half-Heusler MgPtSb (space group F-43m, cubic) was studied in SevenNet-l3i5 (machine-learned potential), where its Hill shear modulus equals 28.32 GPa, its VRH Young's modulus equals 76.77 GPa, its elastic stiffness constant C11 equals 117.5 GPa, its elastic stiffness constant C12 equals 73.89 GPa, its elastic stiffness constant C44 equals 33.75 GPa and its Poisson's ratio (Voigt–Reuss–Hill average) equals 0.355. Within PET-MAD-S 1.6 (machine-learned potential), Hf4AlN3 (space group P63/mmc) is found to have a Hill shear modulus of 120.9 GPa, a VRH Young's modulus of 296.0 GPa, an elastic stiffness constant C11 of 329.5 GPa, an elastic stiffness constant C12 of 94.76 GPa, an elastic stiffness constant C13 of 120.6 GPa and an elastic stiffness constant C33 of 277.6 GPa. CdHg₅Te₆ (space group Pm, monoclinic) was studied in GGA-PBE (remark: doubtful), where its Hill shear modulus equals 9.91 GPa, its VRH Young's modulus equals 27.11 GPa, its Poisson's ratio (Voigt–Reuss–Hill average) equals 0.368, its polycrystalline P-wave velocity equals 2.588 km s⁻¹, its polycrystalline transverse sound velocity equals 1.182 km s⁻¹ and its ΘD (elastic) equals 119.3 K. Within MACE-MPA-0 (machine-learned potential), HfSnS₄ (space group Imma, orthorhombic) is found to have a Hill shear modulus of 23.74 GPa and a VRH Young's modulus of 60.03 GPa.